{"compound": "CuZn₂Au₃Si₂Te₈", "space_group": "P4̄, tetragonal", "method": "DFT (r2SCAN)", "Λ_50 at room temperature (phonon BTE, r2SCAN) [nm]": 4.1, "r2SCAN-BTE orientationally averaged lattice thermal conductivity at room temperature in the isotopically pure limit [W/(m K)]": 0.36, "Γ_4ph/Γ_total of heat-carrying phonons at room temperature (r2SCAN, BTE) [%]": 24.5}
{"compound": "BaAl₂Ge₂(001) surface", "space_group": "I4/mmm, tetragonal", "system": "different surface termination", "method": "DFT-PBEsol", "specific surface energy [J m⁻²]": 0.84}